Calculated properties

We ran GGA-PBEsol on a (110)-oriented Heusler NdCu2In surface (4.7-Å-thick slab) and found that its spin polarization near EF is 68.61 % and its max. atomic spin moment ms is 3.420 Bohr magnetons.
We ran GGA-PBEsol on YbNi4Au in F-43m, No. 216 and found that its spin polarization near EF is -24.64 % and its max. atomic spin moment ms is 0.279 Bohr magnetons.